First-principles data

Task: estimate the PBEsol result for a neutral Mg-site vacancy in a sheet of MgSn3O4 (magnesium tin oxide) (relative to the pure elements, supercell of 32 atoms).
Answer: defect formation energy 4.8 eV

Task: estimate the r2SCAN+SOC result for a neutral Ru-site vacancy in Ru2Cl5I [No. 38] (relative to the pure elements, supercell of 32 atoms) (remark: doubtful: it includes the strain energy of another functional's geometry).
Answer: defect formation energy 2.1 eV

Task: estimate the MACE-MPA-0 (machine-learned potential) result for a neutral Co antisite on the Hf site (20-fold site) in Hf3Co7Ni2 intermetallic [No. 12] (relative to the pure elements, supercell of 36 atoms).
Answer: defect formation energy 3.1 eV

Q: What does LDA give for a neutral Nb vacancy (site 2 of 3) in Nb4WCr3N4 [Amm2] (24-atom cell, from the pure elements) (remark: doubtful: it includes the strain energy of another functional's geometry)?
A: The defect formation energy is 3.7 eV.